Within ωB97M-V/SMD//B3LYP-D4, H2SO4-mediated Hf–O bond scission in the HfO2 model cluster Hf(OH)3-OHf(OH)3 in water (1 M pre-complexed etchant, +3 explicit H2O, new metal-ligand bond forms first) (remark: this method missed its lab check; includes the metal's uptake of water; the metal may hold too few waters; forms with a further bridge, which can be much lower, were left out) is found to have a Gibbs energy of activation Δ‡G for TS1 measured from the isolated reactants (formation of the Hf-O bond, 25 °C) of -133.2 kJ/mol.

Ru in Fm-3m (tensile loading in the [211] direction, uniaxial stress state) was studied in r2SCAN meta-GGA (remark: past the first instability in r2SCAN), where its deformation energy ΔE at 7.5% strain in tension equals 101.3 meV atom⁻¹, its deformation energy ΔE at 10% strain in tension equals 170.4 meV atom⁻¹, its deformation energy ΔE at 12.5% strain in tension equals 250.8 meV atom⁻¹, its deformation energy ΔE at 15% strain in tension equals 338.9 meV atom⁻¹, its deformation energy ΔE at 17.5% strain in tension equals 431.2 meV atom⁻¹ and its deformation energy ΔE at 19% strain in tension equals 485.8 meV atom⁻¹.

Within r2SCAN molecular dynamics, one impact of a neutral 50 eV Ar atom on bare amorphous Al2O3 (incident along the normal, on a line that passes 0.79 Å from O 0.6 Å below the top and 0.88 Å from Al 1.2 Å below the top, slab at 0 K, depths below the host's highest atom, negative above it) (remark: one trajectory, not a mean; a learned potential made the glass) is found to have a PE gain (t = 0.8 fs) of -0.02 eV, a PE gain (t = 5 fs) of 0.14 eV, a PE gain (t = 9.2 fs) of 1.61 eV, a PE gain (t = 13.4 fs) of 8.21 eV, a PE gain (t = 19 fs) of 19.58 eV and a PE gain (t = 20 fs) of 21.41 eV.

A H(i)-V(O) pair in zircon-type ZrSiO4 (charge 0, spin 1/2, about Cs symmetry, nucleus: Si with 4 O at 1.63 Å, 3.62 Å from the atom with the most spin) was studied in r2SCAN on HSE06 geometries (remark: this charge is never the stable one), where its local spin population from Voronoi analysis equals 0.007 electrons.

Within G0W0@ωB97X-D3(BJ)//ωB97X-D3(BJ), gaseous TiCl(OMe)2 (name: chlorodimethoxotitanium) (remark: not checked against measurements) is found to have an IE of occupied level 13, numbered from the top with degenerate levels merged of 23.5 eV and an IE of occupied level 14, numbered from the top with degenerate levels merged of 30.6 eV.

An In atom (bonded to 6 O; 3.44 Å from the defect) at interstitial H (charge +1; as a hydroxyl; nearest metals Ga at 2.4 Å, Ga at 2.5 Å, Ga at 2.9 Å, Ga at 2.9 Å and In at 3.4 Å) in amorphous mixed oxide of indium, gallium and zinc in the atomic proportions 2:3:1 was studied in r2SCAN meta-GGA (remark: such values missed their lab check, which had only other elements; a learned potential made the glass), where its ¹¹⁵In NMR quadrupolar coupling parameter C_Q equals 234 MHz and its EFG tensor asymmetry equals 0.66.

A surface O atom (bonded to H and 2 La; accepting an H bond from O; 0.2 Å above the adsorbate-free surface's top heavy atom) beside the adsorbed product of the step O-Ta(NMe2)4* + H2O → O-Ta(NMe2)3(OH)* + HNMe2 (earlier: Ta(NMe2)5 binds at O-H and loses NMe2 as HNMe2) on hydroxylated hexagonal La2O3(0001), with 10.0 OH per nm² (coverage 0.83 per nm²) was studied in r2SCAN ΔSCF on r2SCAN+rVV10 geometries (remark: its lab check passed, but had no case like this; one of several forms of this termination; the surface is metastable, as it has a lower form; the substrate's O line converged slowly; the product may have lower forms; a little less sure, as it converged slowly), where its O 1s core-level shift with respect to the substrate line equals 2.36 eV and its O 1s core-level shift from the substrate line (final-state part only) equals 1.36 eV.

H_ad–Mn_Mo complex, free-standing 2H-phase MoSe2 single layer was studied in r2SCAN+rVV10, where its q at E_F = E_VBM + E_g/2 equals 0.00 e.

Within r2SCAN meta-GGA, Ta at the Σ13 (510)[001] STGB in fcc Cu (on the most open Cu site of the GB, 1 solute/0.98 nm²) (remark: this method missed its lab check) is found to have an E_seg relative to a substitutional site in bulk Cu (negative if bound) of -1.10 eV.

Within RPBE + harmonic transition-state theory on rescaled rev-vdW-DF2 geometries and vibrations, H out-diffusion at Sc-terminated ScSi(010) (axes c < a < b, the most weakly bound atom of an adsorbed layer of 10.3 H atoms/nm² (6 per cell), with the others left on the surface, from its most stable site 2.15 to 4.3 Å deep to that up to 2.15 Å deep, no tunneling) (remark: not checked against measurements) is found to have a decadic logarithm of the 200 °C rate coefficient in s⁻¹ of 4.0, a decadic logarithm of the 300 °C rate coefficient in s⁻¹ of 5.6 and a decadic logarithm of the 400 °C rate coefficient in s⁻¹ of 6.7.

A B(Si)-B(Si) pair in 3C-SiC in F-43m (3C polytype, charge -1, spin 1/2, about Cs symmetry, nucleus: B with 3 C at 1.65 to 1.66 Å, part of the defect, 2.48 Å from the atom with the most spin) was studied in r2SCAN on HSE06 geometries (remark: in a test radical the isotropic part was over 25% off the all-electron value), where its a_iso(¹¹B) equals -3.74 MHz and its ¹¹B anisotropic hyperfine constant b (A∥ = a + 2b) equals 3.36 MHz.

the gas-phase silylation NiCp(NO) + SiH4 → Ni(SiH3)(NO) + CpH was studied in transition-state theory with Eckart tunneling on PBE0-D3(BJ)//ωB97X-D3(BJ) (remark: not checked against measurements; spin-contaminated), where its log10 of the high-pressure-limit rate constant (cm³ molecule⁻¹ s⁻¹) at 100 °C equals -33.0, its log10 of the high-pressure-limit rate constant (cm³ molecule⁻¹ s⁻¹) at 200 °C equals -28.4, its log10 of the high-pressure-limit rate constant (cm³ molecule⁻¹ s⁻¹) at 300 °C equals -25.4 and its log10 of the high-pressure-limit rate constant (cm³ molecule⁻¹ s⁻¹) at 400 °C equals -23.2.

Within PBEsol on rescaled r2SCAN geometries, an unsupported 0.8-nm-thick nanosheet with (100) faces, made of CuAl2 in I4/mcm (8-layer slab, Al-terminated on both sides, outermost Al–Al interlayer spacing 1.09 Å before relaxation, ordered Cl adlayer on the top surface at 3.5 atoms/nm²) (remark: this method missed its lab check on elements' work functions) is found to have a (Φ_top + Φ_bottom)/2 of 4.88 eV.

Within DD-RSH-CAM, the point defect Li(Sc) in ScAl7N8 in Cm (alloy with an ordered atomic arrangement) is found to have a r_min(Li–N), charge state q = +4 of 1.84 angstrom, an off-center displacement of Li (charge state +4) of 0.80 angstrom, a r_min(Li–N), charge state q = +3 of 1.82 angstrom, an off-center displacement of Li (charge state +3) of 0.64 angstrom, a r_min(Li–N), charge state q = +1 of 1.87 angstrom and an off-center displacement of Li (charge state +1) of 0.06 angstrom.

Interstitial vanadium in zinc-blende SiGe (an ordered alloy, charge 0, spin 1/2, about C3v symmetry, nucleus: Si with 4 Ge at 2.39 to 2.48 Å and 1 V at 2.43 Å, 2.43 Å from the atom with the most spin, mean of 3 alike) was studied in PBEsol on HSE06 geometries (remark: the ground state is unsure), where its local spin population from Voronoi analysis equals 0.011 electrons.

Within PBEsol with a finer k-mesh on r2SCAN+rVV10 geometries, (0001)-oriented wurtzite Ga0.67Sc0.33N between shorted (111)-oriented silver electrodes (single-domain film of 8 cation layers, minority cations ordered in zigzag chains, sharp interfaces, fcc Ag electrodes strained to the film lattice) (remark: the same calculation in HSE06 missed its lab check) is found to have an electron Schottky barrier height with polarization pointing away from the interface of 2.06 eV, an n-type SBH (polarization into the interface) of 1.36 eV, an E_F − E_V at the interface that the polarisation points away from of 0.95 eV and a hole injection barrier at the electrode to which the polarization points of 1.65 eV.

Within PBEsol on HSE06 geometries, vanadium replacing Si in beta-Si3N4 (charge -2, spin 3/2, about Cs symmetry, nucleus: Si with 4 N at 1.64 to 1.75 Å, 3.14 Å from the atom with the most spin) (remark: the isotropic part lacks core polarization) is found to have an isotropic part of the ²⁹Si hyperfine tensor of -6.62 MHz and a ²⁹Si dipolar hyperfine coupling T (A∥ = a_iso + 2T) of 0.58 MHz.

Within optB88-vdW//rev-vdW-DF2, the splitting of surface-bound N2H4 into surface-bound NH2NH and H on the molybdenum (110) surface already carrying 2.3 ethylcyclopentadienyl ligands per square nanometer (periodic surface cell of 1.75 square nanometres) (remark: the same calculation in rev-vdW-DF2 missed its lab check on clean surfaces' barriers; the clean surface's cell may differ in width) is found to have a ΔE_a,app (covered − clean), with gas-phase reference states of 0.65 eV.

Within LDA on r2SCAN+rVV10 geometries, a tetragonal P4mm PbZr0.5Ti0.5O3(001) ferroelectric capacitor with V(001) electrodes under short-circuit boundary conditions (16 cation planes thick, ending in (Zr,Ti)O2 below and PbO above, ordered alloy, bcc V strained to fit the film, single domain, polarized away from the top interface) (remark: not checked against measurements; the electrode is strained by up to 5.3%; an interface reacted; carriers spilled into the film in r2SCAN+rVV10, so barriers and fields reflect a pinned band edge, not the interface) is found to have an electric field in the film perpendicular to the interfaces (positive in the polarisation direction) of -4.1 MV/cm.

A free-standing 1.79 nm thick (001) film of PtSi in Pnma (24 atomic layers, both faces Si-terminated and cut 0.66 Å above the next Pt layer) was studied in RPBE on rescaled r2SCAN geometries (remark: this method missed its lab check on elements' work functions), where its workfunction ϕ equals 4.69 eV.

The reaction 1/2 Cl2(g) → Cl(surface) on Cl/Si(111), coverage 3.9 Cl nm⁻², adsorbed on the clean 2×2 adatom/rest-atom reconstruction (in-plane supercell area: 1.53 nm2) was studied in r2SCAN+rVV10 (remark: this method missed its lab check on metals), where its average reaction energy from zero to this coverage equals -2.79 eV and its coverage-averaged reaction energy, 2.6 nm⁻² → this coverage equals -2.58 eV.

a single Cl adatom on bare TaC(100) was studied in rev-vdW-DF2 (remark: the same calculation in r2SCAN+rVV10 missed its lab check on barriers), where its ΔE_hop, easy direction equals 0.468 eV.

gaseous SnH2(SiH3) (name: dihydrido(silyl)tin) was studied in G0W0@ωB97X-D3(BJ)//ωB97X-D3(BJ) (remark: not checked against measurements), where its IE of occupied level 7, numbered from the top with degenerate levels merged equals 16.2 eV and its IE of occupied level 8, numbered from the top with degenerate levels merged equals 18.3 eV.

Within DD-r2SCAN, the point defect O(N) in wurtzite AlN (total spin moment of 0 μB in the +1 charge state and 1 μB in the 0 charge state) (remark: one charge is never the lowest (negative U); from an extrapolated curve; such values missed their lab check) is found to have a reorganization energy in charge state 0, from the optimized geometry of charge state +1 of 1.41 eV and a Huang–Rhys factor S for relaxation in charge state 0 from the geometry of charge state +1 of 24.

Within HSE06 hybrid DFT, a Si dangling bond (backed by two Si and one O) near the interface of HfSiO4 on Si(001) (0.7 Å into the Si from interface 1, the upper (001) face of Si against HfSiO4, total charge -1, reaction: Si-H + H in a bond of the channel → bare Si + H2) (remark: one path at one site in one model; the bonds that change differ from those named; the reactants have a lower arrangement; this method missed its lab check) is found to have a barrier for the forward reaction of 0.92 eV and a reaction energy (negative = exothermic) of 0.72 eV.

Within optB86b-vdW, a pair of identically oriented GaS monolayers stacked as AbbA BccB (-4% equibiaxial strain, bottom-up stacking notation, uppercase anions) (remark: not checked against measurements) is found to have a calculated E_gap of 2.4 eV.

Within G0W0@r2SCAN + r2SCAN relaxation energies, the point defect P(N) in sinoite (Si2ON2) (remark: the host's gap may be too narrow; not converged with the cell's size; not checked against measurements) is found to have a trap level E_t − E_v (+/0) of 1.12 eV.

HF-mediated Sn–O bond scission in the SnO2 model cluster Sn(OH)F2-OSn(OH)3 in water (3 extra explicit H2O, [etchant] = 1 M, incoming ligand coordinates to the metal first) was studied in r2SCAN-D4/SMD//B3LYP-D4 (remark: this method missed its lab check; the metal has fewer neighbors than in many solids, so may react far more easily than its film; the metal may hold too few waters; ωB97M-V's barriers on metals are below measured ones; forms with a further bridge, which can be much lower, were left out), where its Δ‡G at 25 °C (greatest increase from the reactants or any preceding local minimum) equals 65.4 kJ/mol and its base-10 logarithm of the per-bond Eyring rate in s⁻¹ at 25 °C and an etchant concentration of 1 mol L⁻¹ equals 1.3.

Si-alloyed polar Pca2₁ Hf0.75Zr0.25O2 with Si on 3.12% of cation sites (zero pressure, one Hf23Zr8SiO64 SQS) was studied in r2SCAN+rVV10, where its average Z*_Born(Si) equals 4.38 e, its average Z*_Born(Hf) equals 5.22 e, its average Z*_Born(Zr) equals 5.29 e and its average Z*_Born(O) equals -2.60 e.

Within DFT (PBEsol), interfacial Co in the Ir(111)/SiO2(0001) coincidence interface (crystalline SiO2, α-quartz structure, O-terminated) (1 solute per 0.83 nm², 13:4 surface unit cell match, twist angle 13.9°, SiO2 strain -0.4% and -0.4%) (remark: not checked against measurements; an idealized interface, with no sites tried inside the SiO2; the partner has distorted) is found to have a min E_seg vs. substitutional solute in bulk Ir (E_seg < 0: segregation favored) of -0.13 eV.

Within DD-PBE0 on HSE06 geometries, the point defect Y(Hf) in zircon-type HfSiO4 (charge 0, spin 1/2, about C1 symmetry, nucleus: Hf with 8 O at 2.04 to 2.29 Å, 2.11 Å from the atom with the most spin) (remark: the defect's images may have set the spin's place; the isotropic part lacks core polarization) is found to have an isotropic hyperfine coupling constant of ¹⁷⁷Hf of -18.6 MHz and a dipolar ¹⁷⁷Hf hyperfine coupling constant T (A∥ = a_iso + 2T) of -0.68 MHz.

Within r2SCAN+rVV10, Hf0.5Zr0.5O2, orthorhombic Pbca, antipolar, V_O site fraction 1.56%, uncompensated (on a (111) polar-phase template at +2% epitaxial strain, in its own energetically favored orientation, one Hf16Zr16O63 quasirandom configuration) (remark: not checked against measurements) is found to have a shortest pseudocubic lattice parameter of 5.066 angstrom, an intermediate axis length of the pseudocubic unit cell of 5.095 angstrom and a longest cell edge in the pseudocubic setting of 5.286 angstrom.